DFT results

[HSE06] BiMgCs in No. 129: lattice constant a = 5.035 Å, lattice constant c = 9.186 Å, density = 5.222 g/cm³, mean distance to the nearest neighbour = 3.302 Å, mean distance from Cs to its 13 nearest neighbours = 4.171 Å
[r2SCAN+rVV10] ordered Sn0.5Ge0.5S in No. 6: lattice constant a = 4.632 Å, lattice constant b = 3.766 Å, lattice constant c = 5.678 Å, density = 4.567 g/cm³, mean distance to the nearest neighbour = 2.488 Å, β of the conventional cell = 110.3 °